DFT results

According to MS-PBEl, HfTi2Cu in P4/mmm has an energy of formation of -0.06 eV per atom. According to RPA@PBEsol, Heusler Ni2VAl (remark: doubtful: it includes the strain energy of another functional's geometry) has an energy of formation of -0.38 eV per atom. According to HSE06, Ni2RuAl4 in R3m, No. 160 has an energy of formation of -0.22 eV per atom. According to r²SCAN, YMo4Cu3O12 in Im-3, No. 204 has an energy of formation of -1.84 eV per atom. According to PBEsol, CdMgSe2 in Cmc21 has an energy of formation of -0.81 eV per atom. According to PBEsol, CdMg7S5Se3 in P3m1, No. 156 has an energy of formation of -1.23 eV per atom. According to WC, Sn3GeTe4 in P2/c, No. 13 (remark: doubtful: it includes the strain energy of another functional's geometry) has an energy of formation of -0.26 eV per atom. According to SevenNet-l3i5 (machine-learned potential), VPt3Zn2 in P4/mmm, No. 123 has an energy of formation of -0.58 eV per atom. At the PBEsol level, TiNi4S4 in I-42m, No. 121 shows an energy of formation of -0.64 eV per atom. At the r²SCAN level, Ti7Bi in I4/mmm, No. 139 shows an energy of formation of -0.06 eV per atom. At the PET-MAD-S 1.6 (machine-learned potential) level, Mo6SnSi in P4/mmm, No. 123 shows an energy of formation of 0.12 eV per atom. According to TM, NbTe3 in P21/m, No. 11 (remark: doubtful: it includes the strain energy of another functional's geometry) has an energy of formation of -0.39 eV per atom. At the PBEsol level, BeTl2PbTe4 in Fmm2, No. 42 shows an energy of formation of -0.14 eV per atom. According to mBEEF, SnWS2Se2 in C2/m, No. 12 (remark: doubtful: it includes the strain energy of another functional's geometry) has an energy of formation of -0.25 eV per atom. At the PBEsol level, Sn2HgZnS4 in R3m shows an energy of formation of -0.31 eV per atom. At the PET-OMAD-S (machine-learned potential) level, Ag5Sn3 in C2/m, No. 12 shows an energy of formation of 0.04 eV per atom. According to PBEsol, Au2CdGeS4 in Amm2 has an energy of formation of -0.13 eV per atom. According to LDA, Ni6Ag2SnPb11 in Pm, No. 6 (remark: doubtful: it includes the strain energy of another functional's geometry) has an energy of formation of 0.18 eV per atom. At the PBEsol level, Sn2HgSeTe2 in I4/mmm, No. 139 shows an energy of formation of -0.22 eV per atom. At the r²SCAN level, Ga4AlN2As3 in R3m, No. 160 shows an energy of formation of -0.31 eV per atom. At the PET-OMat-S (machine-learned potential) level, WMnAs in P4/nmm, No. 129 (remark: not the ground state) shows an energy of formation of 0.10 eV per atom. According to PBEsol, Ca3Zn2CdS3Se3 in Cm, No. 8 has an energy of formation of -1.24 eV per atom. At the HSE06 level, Ta2Co3Al3 in P4mm, No. 99 (remark: doubtful: it includes the strain energy of another functional's geometry) shows an energy of formation of -0.04 eV per atom. At the optPBE-vdW level, Zr4WMn5 in P4/mmm, No. 123 (remark: doubtful: it includes the strain energy of another functional's geometry) shows an energy of formation of -0.07 eV per atom. According to HSE06, YVSe4 in I41/a, No. 88 has an energy of formation of -1.06 eV per atom. According to r²SCAN, SrCoNi3O8 in R-3m has an energy of formation of -1.44 eV per atom. According to PET-OMat-S (machine-learned potential), FeCu4CoAl6 in Amm2, No. 38 has an energy of formation of -0.29 eV per atom. At the MACE-MPA-0 (machine-learned potential) level, PtSiCSn in Pmm2, No. 25 shows an energy of formation of 0.08 eV per atom. At the r²SCAN level, PbMoF6 in R-3 shows an energy of formation of -2.63 eV per atom. At the MACE-MPA-0 (machine-learned potential) level, Ca3Mn2CoRu3Sb6 in F222 shows an energy of formation of -0.31 eV per atom. According to HSE06, TaMo7 in Immm, No. 71 has an energy of formation of -0.07 eV per atom. According to PBEsol, Ir3Au5 in P4/mmm, No. 123 has an energy of formation of 0.39 eV per atom.